LAK predicts that an O vacancy in a stack of monoclinic HfO2(010) between Mo(110) electrodes with 5.6 more O per nm² (4.7 Å from the electrode's outer plane at interface 2, in the monoclinic HfO2, at a site bonded to 3 Hf, 9.4×10¹³ per cm²) (remark: one site in one model; not checked against measurements) has a defect formation energy, EF set by the metal electrode, μ from the total energy of the O2 molecule of 6.63 eV, an E_scav(O), this site → interstitial in the electrode interior (negative = exothermic) of 5.96 eV and a ΔE_seg of O from this site to the nearer interface (negative = favourable) of 2.83 eV.
rev-vdW-DF2 predicts that the RuO4/C54-TiSi2(001) adsorption system with a bare substrate (coverage 0.64 per nm², intact) (remark: not checked against measurements; partly dissociated, with a bond stretched by over 18%; the thin slab distorts; the surface is metastable, as it has a lower form; at best metastable, as a reacted form is lower in r2SCAN+rVV10; a bond of the surface opens) has an adsorption energy, negative when adsorption is favourable of -9.59 eV.
HSE06 on r2SCAN geometries gives a Ga atom (neighbours O at 1.79, 1.84, 1.87 and 1.87 Å; nearest metal Ga at 2.75 Å; 2.57 Å from the defect) at interstitial H (charge 0; as unbonded H; nearest metals Ga at 2.6 Å, Ga at 2.9 Å, Ga at 2.9 Å, Ga at 2.9 Å and Ga at 3.0 Å) in amorphous Ga2O3 (remark: a learned potential made the glass; the structure isn't a minimum in HSE06; this method's Ga and In couplings were 30 to 70% too small in two measured radicals; the isotropic part lacks core polarization; this form is never the stable one in HSE06) an a_iso for ⁶⁹Ga of -38.6 MHz, a smallest-magnitude ⁶⁹Ga A-tensor principal value of -36.3 MHz, an intermediate-magnitude principal component of the gallium-69 hyperfine interaction of -39.4 MHz and a principal ⁶⁹Ga HFCC (largest in magnitude) of -40.2 MHz.
r2SCAN + T-matrix predicts that Fe at an interstitial site in IGZO (R3m) (ordered model, charge +3, 5 unpaired electrons) (remark: not checked against measurements; the defect's scattering is probably a little low; a weak resonance can come from the cell's size; leaves out scattering by the defect's spin or reorientation; the real, disordered material conducts heat much less well) has a resonance frequency for phonon scattering of 1.9 THz.
r²SCAN gives an In atom (bonded to 6 O; to 5 O without the defect; 3.35 Å from the defect) at an O vacancy (charge +2; the missing O was bonded to 4 In; nearest metals In at 2.3 Å, In at 2.3 Å, In at 2.3 Å, In at 2.5 Å and In at 3.3 Å) in amorphous indium-zinc oxide (1:1 In:Zn) (remark: such values missed their lab check, which had only other elements; a learned potential made the glass; the structure isn't a minimum in HSE06; includes a lasting rearrangement of the glass) a C_Q(¹¹⁵In) of 235 MHz and an EFG asymmetry parameter η of 0.36.
transition-state theory on rev-vdW-DF2//r2SCAN+rVV10 gives the reaction N-H* + MoO2Cl2 → N-MoO2Cl* + HCl at a full inhibitor layer of CF3C2H4SH (bound by CF3C2H4SH + NH2* → C3H4SF3* + NH3; 3.4 per nm²) on a-Si3N4 with 4.3 NH2/nm² and 4.3 NH/nm² (1.16 nm² cell, gas at 10 Pa) (remark: not checked against measurements; an unconfirmed saddle; its edge-sharing tetrahedra may be unusually reactive; one patch of a glass that a learned potential made; the slab has a lower form; with estimated vibrations) a log k (base 10, k in s⁻¹) for the surface reaction from the adsorbed state at 400 °C of 1.4.
optB88-vdW//rev-vdW-DF2 predicts that the Langmuir–Hinshelwood reaction between MoO(NH)(OH)* and H* giving MoO(NH)* and H2O* on Mo/N-terminated beta-Mo2N(001) (remark: the same calculation in rev-vdW-DF2 missed its lab check) has an energy barrier measured from the isolated adsorbed reactants of 1.34 eV.
ωB97M-V/SMD//B3LYP-D4 with 12 explicit outer waters plus a DLPNO-CCSD(T) correction found without them predicts that the reaction [As(OH)3] + H4SiO4 ⇌ [As(H3SiO4)(OH)2] + H2O in aqueous solution (ligand, in any protonation state: silicate) (remark: not checked against measurements, and ωB97M-V/SMD's mean absolute error on binding constants is 1.8 log units; a structure keeps a stray imaginary mode) has a log Keq at 25 °C of 0.9.
r2SCAN+rVV10 predicts that the polar o-phase of HfO2 (Pca2₁) ((111) film at -1% biaxial strain) (remark: not checked against measurements) has an a-axis lattice parameter of 5.207 Å, a lattice constant b of 4.999 Å and a lattice constant c of 5.027 Å.
r2SCAN+rVV10 predicts that the removal of one surface atom as SiBr4(g) on initially bare Si0.5Ge0.5(100), with buckled dimers (p(2×2)), after adsorbing 13.1 Br per nm² (1.23 nm² cell) (remark: not checked against measurements; a rebuilt layer, which a real surface needn't reach; an upper bound; one random arrangement of the alloy) has a removal energy at the easiest site found, with any ligands taken from the surface of 0.95 eV.
B2GP-PLYP-D3(BJ)//ωB97X-D3(BJ) predicts that dissociative ionization of gaseous SnH2(CO) into SnH(CO) + H⁺ + 2 e⁻ by electron impact (remark: not checked against measurements) has a thermochemical threshold at 0 K of 16.03 eV.
scalar-relativistic r2SCAN gives an isolated neutral Y–Hg atom pair (lowest electronic state found, relative to the separate atoms) (remark: not checked against measurements) an interatomic potential at 0.8 Å of 696.4 eV, an interatomic potential at 0.9 Å of 425.6 eV, an interatomic potential at 1 Å of 266.2 eV, an interatomic potential at 1.1 Å of 170.8 eV, an interatomic potential at 1.2 Å of 111.9 eV and an interatomic potential at 1.3 Å of 74.51 eV.
r2SCAN with HSE06 band edges gives interstitial P in Pb2ZrTiO6 (R3m) (remark: a lower state may be missing; an unsure finite-size correction; the host's gap is unsure) a (+5/+3) transition level above the valence band of 2.00 eV and a (+5/+3) transition level below the conduction band of 1.88 eV.
transition-state theory on r2SCAN+rVV10 predicts that the reaction [C5H13O2Si]* + Mo(PhEt)2 → [C5H13O2Si]Mo(PhEt)* + PhEt (Mo(PhEt)2 = bis(ethylbenzene)molybdenum) at a full inhibitor layer of trimethoxy(propyl)silane (bound by Si(nPr)(OMe)3 + H* → SiC5H13O2* + CH4O; 2.8 per nm²) on amorphous SiO2 surface bearing 4.1 OH groups per nm² (1.45 nm² cell, gas at 10 Pa) (remark: not checked against measurements; from a constrained structure, not a true saddle; one patch of a glass that a learned potential made; the slab has a lower form; with estimated vibrations) has a log10(net TOF / s⁻¹) at 150 °C, without competing reactions of -29.3, a log10(net TOF / s⁻¹) at 250 °C, without competing reactions of -24.0 and a log10(net TOF / s⁻¹) at 350 °C, without competing reactions of -20.5.
LC-ωPBE-D3(BJ)/SMD//B3LYP-D4 gives the aqueous cleavage of the Si-Si bond of Si(SiH3)2(OH)-SiH3 (a cluster model of silicon) by HF (1 further explicit water, etchant at 1 mol/L, associative path) (remark: this method missed its lab check; a lower path may exist) a largest free energy barrier at 25 °C measured from the reactants or any preceding minimum of 162.9 kJ mol⁻¹ and a base-10 logarithm of the per-bond Eyring rate in s⁻¹ at 25 °C and an etchant concentration of 1 mol L⁻¹ of -15.8.
r²SCAN predicts that Al on Si's site next to P on Si's site in HfSiO4 (I41/amd) (charge 0, Cs symmetry, local vibrational mode: the only one) (remark: its lab check passed, but had no case like this; may lie within the host's longitudinal optical band) has a harmonic vibrational frequency of 1139 cm⁻¹.